{"compound": "wurtzite gallium nitride", "system": "Be_Ga, charge -1, atom: N with 1 Be at 1.83 Å and 3 Ga at 1.93 Å, 1.8 Å from the defect", "method": "r²SCAN ΔSCF", "remark": "such values missed their lab check", "N 1s core-level shift relative to the perfect crystal [eV]": -0.83, "initial-state N 1s binding-energy shift with respect to the pristine crystal [eV]": -0.87, "core-hole screening component of the nitrogen 1s XPS chemical shift vs. the defect-free crystal [eV]": 0.04}
{"compound": "individual Ir atom on a free-standing 1H-MoSe2 membrane with a defect cut from its upper face by removing one Mo and three Se atoms bonded to it", "system": "adatom arriving from the upper side, at its relaxed position, 77-atom periodic layer", "method": "HSE06+rVV10 on r²SCAN+rVV10 geometries", "top filled electronic level, measured from the vacuum level on the side where the atom sits [eV]": -5.60, "lowest unoccupied level relative to vacuum on the atom side [eV]": -4.62}
{"compound": "monoclinic zirconia", "space_group": "P21/c, #14", "system": "V_O–V_Zr, charge -1, spin 1/2, on the O site with 3 Zr at a mean 2.09 Å, about C1 symmetry, nucleus: Zr with 7 O at 2.04 to 2.28 Å, 4.55 Å from the atom with the most spin", "method": "PBEsol on HSE06 geometries", "remark": "this charge is never the stable one; the isotropic part lacks core polarization", "⁹¹Zr dipolar hyperfine term T (A∥ = a_iso + 2T) [MHz]": -0.54}
{"compound": "amorphous multicomponent oxide with In, Ga and Zn cations in a mole ratio of 5:1:6", "system": "H atom (neighbours Zn at 1.70 Å (which has 4 O), In at 2.28 Å (4 O); nearest O at 2.39 and 2.46 Å) with the most spin in its sphere at interstitial H (charge 0; as H on metal; nearest metals Zn at 1.7 Å, In at 2.3 Å, In at 2.5 Å, In at 3.1 Å and Zn at 3.2 Å)", "method": "r2SCAN", "remark": "a learned potential made the glass; the structure isn't a minimum in HSE06; this form is never the stable one in HSE06", "atomic s spin population ρ_s in the PAW sphere [electrons]": 0.194}
{"compound": "Br-covered Al(111) at a coverage of 10.9 Br atoms/nm², starting from the clean surface", "system": "0.83 nm² surface cell", "method": "r²SCAN+rVV10", "remark": "a rebuilt layer, which a real surface needn't reach", "initial-state mean Bader charge of the surface aluminum atoms that go on to bond 1 added Br [e]": 0.01, "post-modification mean Bader charge of surface Al bound to 1 added Br [e]": 0.36, "pre-modification average Al–Al back-bond distance (bonds that remain unbroken) at surface Al sites that bind 1 added Br [Å]": 2.835, "mean bond distance from surface Al carrying 1 added Br to its back-bonded Al neighbours, intact bonds, after modification [Å]": 2.836}
{"compound": "interstitial Zn in a-SiN:H with 20 at.% H", "system": "mean of per-cell minimum-energy sites", "method": "r²SCAN+rVV10 on r²SCAN geometries", "remark": "not checked against measurements; the glass is a bond-switching model; the guest binds to a flaw of the glass in some cells", "(2+/0) defect level above the top of the valence band [eV]": 1.42}
{"compound": "aqueous [Ca(NH3)(H2O)7]²⁺", "system": "square antiprismatic, singlet", "method": "B3LYP-D4/C-PCM with no outer waters", "largest harmonic vibrational wave number ν̃ [cm-1]": 3850}
{"compound": "amorphous In-Ga-Zn oxide (In:Ga:Zn = 2:1:1)", "system": "H atom (of a hydroxyl; nearest O at 0.968 and 2.11 Å; its O has Zn at 1.96 Å (which has 4 O), In at 2.22 Å (6 O)) at interstitial H (charge -1; as a hydroxyl; nearest metals Zn at 2.4 Å, Ga at 2.9 Å, In at 2.9 Å, In at 2.9 Å and In at 3.0 Å)", "method": "LAK on r²SCAN geometries", "remark": "such values missed their lab check, which had only other elements; a learned potential made the glass; it may ionize in a larger cell; metals trap two of the electrons, and in HSE06 such forms are almost never as stable as charge +1", "NQCC C_Q for ²H [MHz]": 0.292, "asymmetry η_Q of the quadrupole coupling tensor": 0.04}
{"compound": "perovskite-structured SrHfO3", "system": "(001)-oriented film under +1% biaxial strain, Pnma phase, pseudocubic axes with a ≤ b", "method": "PBEsol", "remark": "the same calculation in r2SCAN+rVV10 missed its lab check; r2SCAN+rVV10 missed a lab check of how strain shifts anatase's soft mode", "soft phonon frequency for polarization along a [cm-1]": 122, "ω_soft (E ∥ b) [cm-1]": 122, "ω_soft (E ∥ c) [cm-1]": 119, "a-axis soft-mode contribution normalized to the a-axis ionic dielectric constant": 0.18, "fraction of the b-axis ionic permittivity due to the soft mode": 0.18, "fraction of the c-axis ionic permittivity due to the soft mode": 0.29}
{"compound": "surface decomposition of CH3OH* to CH2OH* + H* on the Si termination of TaSi2(10-12)", "method": "optB88-vdW//rev-vdW-DF2", "remark": "the same calculation in rev-vdW-DF2 missed its lab check", "activation energy from the adsorbed reactant [eV]": 1.39, "transition-state level on the energy profile, with the gas-phase reactant as zero [eV]": 0.77}
{"compound": "clean (111) facet of Cu", "system": "reaction SiH2I2 → SiHI2* + H* at a full inhibitor layer of aniline (bound by aniline → C6H6N* + ½ H2; 5.4 per nm²), less one molecule per cell,, 1.48 nm² supercell", "method": "optB88-vdW//r²SCAN+rVV10", "remark": "not checked against measurements; the top may be a constrained point on the way into the layer", "E_TS relative to the separated reactants [eV]": 0.16, "increase in TS energy caused by the inhibitor, relative to the uninhibited surface, each at its best site [eV]": 0.81}
{"compound": "aqueous oxidation of the Si-H bond of Si(OSiH3)3-H (a cluster model of silicon's native oxide) by H2O2 with HCl", "system": "3 further explicit waters, etchant at 1 mol/L, its parts already together, an alternative to the lowest path found, one-step oxidation", "method": "LC-ωPBE-D3(BJ)/SMD//B3LYP-D4", "remark": "this method missed its lab check", "maximum Gibbs energy rise from the reactants or any minimum to a later transition state at 25 °C [kJ mol⁻¹]": 156.2}